Within DD-PBE0, interstitial O in amorphous InGaZnO₄ (cooling rate of 3 × 10¹² K/s) (at a site where it rests at charge 0 as a peroxide ion, with O bonded to Zn at 1.97 Å, Ga at 2.11 Å, In at 2.29 Å, and O bonded to Zn at 2.08 Å, Zn at 2.14 Å) (remark: a learned potential made the glass; not checked against measurements, and a related check on crystals missed; a single hole may be bound too weakly; one site in one model; includes a lasting rearrangement of the glass) is found to have an effective correlation energy U of -0.45 eV.